Computed values

Within r2SCAN, La2Fe3MoC4 [C222] is found to have an avg. distance from Mo to its 4 NNs of 2.081 angstrom.
Within r2SCAN, orthorhombic La2FeMo3C4 [C222] is found to have an avg. distance from Mo to its 4 NNs of 2.173 angstrom.